When tetragonal AuCo2Zr5 (I4/mcm) is calculated with r2SCAN meta-GGA, the mean atomic volume is 19.0 Å^3/atom.
When monoclinic WPdYb2O6 (C2/m) is calculated with r²SCAN+U, the distance between the nearest tungsten and oxygen atoms is 1.89 Å, the distance between the nearest palladium and oxygen atoms is 2.19 Å and the distance between the nearest ytterbium and oxygen atoms is 2.19 Å.
When CaPt3P (I4mm) is calculated with r2SCAN meta-GGA, the DOS at EF with SOC is 0.60 per eV per atom and the cohesive energy with SOC is 5.10 eV per atom.
When Sc2V2O7 (P-1) is calculated with r²SCAN+U, the K/G is 2.80, the P-wave velocity VP is 7.90 km s⁻¹, the transverse sound velocity is 3.89 km s⁻¹, the Debye velocity is 4.37 km s⁻¹, the TD is 557 K and the glass limit of κ_lat is 1.6 W/(m K).